{"formula": "BaAuO2", "sg": "C2/m", "xc": "HSE", "density of states N(E) averaged over approximately EF ± 0.4 eV [states/eV per atom]": 1.057}